Simulation summary

monoclinic FePd6Zn5 (C2/m, monoclinic), (100) face, 13.0 Å thin film by r²SCAN → magnetic moment 0.3 μB/atom
hexagonal Hf2Mn3Ga (P63/mmc, hexagonal), (10-10) face, 12.7 Å thin film by HSE06 → magnetic moment 1.6 μB/atom